DFT results

Ta5B2Ge [Fmmm], tantalum-site zirconium (4-fold site), substitution level 1/20 / HSE06 / substitution energy: 1.31 eV
HfNi2Si2 [I4/mmm], silicon-site copper, substitution level 1/10 / r2SCAN-L (remark: doubtful: it includes the strain energy of another functional's geometry) / substitution energy: 1.65 eV
Lu2C3N6 [R32], nitrogen-site sulfur, substitution level 1/24 / GGA-PBEsol / substitution energy: 2.49 eV
MoRu2Ni [P4/mmm], ruthenium-site gold, substitution level 1/16 / HSE06 / substitution energy: 1.14 eV
Ta2FeB2 [P4/mbm], boron-site carbon, substitution level 1/12 / HSE06 / substitution energy: 1.17 eV
Ti2NbSi2 [P4/mbm], Zr substituting for Ti, 1 in 12 / r2SCAN-L (remark: doubtful: it includes the strain energy of another functional's geometry) / substitution energy: -0.01 eV
ZrNb2N3 [P-6m2], O substituting for N (site 1 of 3), 1 in 24 / GGA-PBEsol / substitution energy: -1.10 eV
MgHOF [Pnma], Cl substituting for O, 1 in 8 / HSE06 (remark: doubtful: it includes the strain energy of another functional's geometry) / substitution energy: 6.95 eV
LaRhPdGa2 [I-4m2], gallium-site zinc, substitution level 1/10 / GGA-PBEsol / substitution energy: 0.65 eV
Y3BiO7 [Cmcm], oxygen-site sulfur (site 3 of 4), substitution level 1/28 / SevenNet-0 (machine-learned potential) / substitution energy: 2.94 eV
Sc3Ni2Ga [P4/mmm], Cu substituting for Ni, 1 in 8 / MACE-MPA-0 (machine-learned potential) / substitution energy: 0.43 eV
AlBP2 [Pmn21], aluminum-site gallium, substitution level 1/8 / HSE06 / substitution energy: 0.36 eV
Hg3ZnSTe3 [R3m], zinc-site lithium, substitution level 1/4 / r²SCAN / substitution energy: -0.42 eV
In4NP2As [P1], indium-site ruthenium (site 3 of 4), substitution level 1/16 / GGA-PBEsol / substitution energy: 1.93 eV
Ba3Mg4Zn4 [I-42m], barium-site potassium, substitution level 1/9 / PET-OMat-S (machine-learned potential) / substitution energy: 0.88 eV
SnSb4Se7 [P21/m], tin-site indium, substitution level 1/4 / HSE06 (remark: doubtful: it includes the strain energy of another functional's geometry) / substitution energy: 0.47 eV
VPt3S4Se4, platinum-site iron (next to 3 S and 3 Se) in a sheet, substitution level 1/9 / GGA-PBEsol (remark: doubtful: the cell isn't fully relaxed) / substitution energy: 0.25 eV
hexagonal WSi2 [P6222], Au substituting for Si, 1 in 18 / r2SCAN+rVV10 (remark: doubtful: it includes the strain energy of another functional's geometry) / substitution energy: 1.58 eV
Na2ZnSn2S6 [Fdd2], sodium-site lithium, substitution level 1/8 / GGA-PBEsol / substitution energy: 0.05 eV
Sr3AlO [Pm-3m], oxygen-site chlorine, substitution level 1/8 / r²SCAN / substitution energy: 2.40 eV
Nb14VPt [P4/mmm], niobium-site titanium (site 1 of 5), substitution level 1/28 / GGA-PBEsol / substitution energy: 0.01 eV
ordered Cd0.25Zn0.75Se [Pmm2], zinc-site lithium (site 2 of 2), substitution level 1/12 / GGA-PBEsol (remark: doubtful) / substitution energy: 0.08 eV
stannite-type copper zinc germanium selenide, germanium-site iridium, substitution level 1/4 / HSE06 (remark: doubtful: it includes the strain energy of another functional's geometry) / substitution energy: 2.24 eV
Rb2NiBr4Cl2 [I4/mmm], Pt substituting for Ni, 1 in 4 / r²SCAN / substitution energy: -0.62 eV